{"compound": "SrS3", "space_group": "P-421m", "system": "N on S's site, site 4e at 0.18 0.68 0.47, in the growth that favours it most", "method": "r2SCAN with HSE06 band edges", "formation energy ΔE_f with the Fermi level at the center of the bandgap [eV]": 3.05}
{"compound": "strontium peroxide", "space_group": "#15", "system": "point defect S_O, chemical potential limit: equilibrium with host decomposition phases", "method": "r2SCAN with HSE06 band edges", "remark": "further charges may be stable", "defect formation energy at the valence band maximum (q = +1) [eV]": 5.74, "defect formation energy at the valence band maximum (q = 0) [eV]": 7.39}
{"compound": "skutterudite cobalt triphosphide", "system": "(211) surface plane, half a plane of Co termination above P and, on the other side, P termination above half a plane of Co and P", "method": "r²SCAN", "mean specific surface energy [J/m2]": 1.84, "azimuthally averaged mean surface stress (tensile > 0) [N/m]": -0.1}
{"compound": "bismuth arsenate", "space_group": "#14", "system": "point defect N_O, 4e site, x = 0.36, y = 0.6, z = 0.03, in the growth limit that most favours the defect", "method": "r2SCAN with HSE06 band edges", "formation energy ΔE_f with the Fermi level at the center of the bandgap [eV]": 2.87}
{"compound": "CFN₂Y", "space_group": "#11", "system": "point defect Mg_Y", "method": "r2SCAN with HSE06 band edges", "remark": "further charges may be stable", "(0/−1) CTL above the VBM [eV]": 0.87, "(0/−1) CTL below the CBM [eV]": 3.69}
{"compound": "niobium monosulfide", "space_group": "#187", "system": "dilute point defect Ca_Nb", "method": "r²SCAN", "remark": "with a chemical potential of -0.09 eV for the replaced atom", "ΔH_sol (elemental solute reference) [eV]": -1.19}
{"compound": "ordered CuIn₀.₅Al₀.₅S₂", "space_group": "#121", "system": "point defect Sn_In", "method": "r2SCAN with HSE06 band edges", "number of unpaired electrons (q = +1)": 0.00, "number of unpaired electrons (q = 0)": 1, "number of unpaired electrons (q = -1)": 0.00}
{"compound": "FeSc₆Te₂", "space_group": "#189", "system": "(11-20) surface plane, Sc termination above 2 Sc", "method": "r²SCAN", "work function φ [eV]": 3.02}
{"compound": "Bi₆SiTe₁₀", "space_group": "#166", "system": "(0001) surface plane, Te termination above Bi, Te, Bi, Te, Te, Bi, Te and Si", "method": "r2SCAN+rVV10", "Δz of surface Te (positive away from the slab center) [Å]": 0.02}
{"compound": "BiO₃Zn", "space_group": "#146", "system": "point defect V_O, Wyckoff position 9b (0.01, 0.31, 0.88), chemical potentials fixed by the host's decomposition products", "method": "r2SCAN with HSE06 band edges", "remark": "further charges may be stable", "defect formation energy at the valence band maximum (q = +2) [eV]": -0.60, "defect formation energy at the valence band maximum (q = 0) [eV]": 0.91, "defect formation energy at the valence band maximum (q = -1) [eV]": 2.11, "defect formation energy at the valence band maximum (q = -2) [eV]": 3.12}
{"compound": "Ba₂NiO₄", "space_group": "#139", "method": "r2SCAN+U", "magnetic moment per atom [μB/atom]": 0.00}
{"compound": "aluminum tantalate", "space_group": "#109", "system": "point defect V_Ta, growth conditions most conducive to defect formation", "method": "r2SCAN with HSE06 band edges", "remark": "further charges may be stable", "defect formation energy at the valence band maximum (q = -3) [eV]": 12.52, "defect formation energy at the valence band maximum (q = -4) [eV]": 14.81, "defect formation energy at the valence band maximum (q = -5) [eV]": 17.39}